ordered Hf0.5Zr0.5O2 (Pc), nitrogen–tungsten complex (NO–WHf), polar orthorhombic phase, Hf and Zr in alternate (001) planes, charge -1, spin 1, on the O site with 2 Hf and 2 Zr at a mean 2.19 Å, about C1 symmetry, nucleus: Zr with 7 O at 2.04 to 2.25 Å, 3.44 Å from the atom with the most spin
functional: DFT-HSE06
remark: hardly checked against measurements for such a metal; the isotropic part is numerically unsure by about 3 MHz; the isotropic part lacks core polarization
⁹¹Zr Fermi contact term A_iso: -6.16 MHz

monoclinic zirconium oxide (P21/c), chlorine–strontium complex (ClO–SrZr), charge -2, spin 1/2, on the O site with 3 Zr at a mean 2.09 Å, about C1 symmetry, nucleus: Zr with 7 O at 2.05 to 2.27 Å, 5.57 Å from the atom with the most spin
functional: PBEsol on HSE06 geometries
remark: hardly checked against measurements for such a metal; much of the isotropic part may be the PAW potential's error; the isotropic part is numerically unsure by about 3 MHz; the orbital term is left out, and may be large; the isotropic part lacks core polarization
⁹¹Zr Fermi contact term A_iso: -7.04 MHz